{"formula": "aqueous conversion of [Al(C3H6NO3)(H2O)4]²⁺ (octahedral, singlet, ligand bound by 1 amine N and 1 carboxyl O, protonated at alcohol O) to [Al(C3H7NO3)(OH)(H2O)4]²⁺ (octahedral, singlet, ligand bound by 1 carboxyl O, protonated at alcohol O and amine N)", "case": "balanced by liquid water; ligand, in any protonation state: L-serinate", "xc": "r²SCAN-D4/SMD//B3LYP-D4 with no outer waters", "remark": "not checked against measurements", "standard ΔG at 25 °C [kJ mol⁻¹]": 0.2}
{"formula": "zinc-blende GaP", "sg": "F-43m", "case": "Zr on Ga's site, charge +1, no free-carrier scattering, 1e20 defects/cm³", "xc": "r²SCAN + T-matrix and Boltzmann transport", "remark": "this method missed its lab check on dopants that give free carriers; the defect's scattering is probably a little low", "average rate of phonon scattering by defects at 0.5 THz from bond-stiffness changes alone [ns⁻¹]": 0.034, "average rate of phonon scattering by defects at 1 THz from bond-stiffness changes alone [ns⁻¹]": 0.63, "average rate of phonon scattering by defects at 1.5 THz from bond-stiffness changes alone [ns⁻¹]": 4.3, "average rate of phonon scattering by defects at 2 THz from bond-stiffness changes alone [ns⁻¹]": 23, "average rate of phonon scattering by defects at 3 THz from bond-stiffness changes alone [ns⁻¹]": 76}